Calculated properties

At the LDA level, monoclinic PtSeTe in No. 12 (+0.75% shear strain between [010] and [001]) shows a density of states within about 0.2 eV of the Fermi level of 0.405 states/eV per atom, an energy relative to the unstrained cell of 0.191 meV/atom and a shear stress of 0.366 GPa.
At the r²SCAN level, monoclinic Os2O5 in No. 12 shows a density of states within about 0.2 eV of the Fermi level of 0.323 states/eV per atom.
At the revTPSS level, orthorhombic MoSi in No. 63 shows a density of states within about 0.2 eV of the Fermi level of 0.466 states/eV per atom and a mean Fermi velocity of 3.466 10⁵ m/s.
According to GGA-PBEsol, cubic Cd6Ga2N in No. 225 (on the lattice of Mg6Ga2N) has a density of states within about 0.2 eV of the Fermi level of 0.339 states/eV per atom.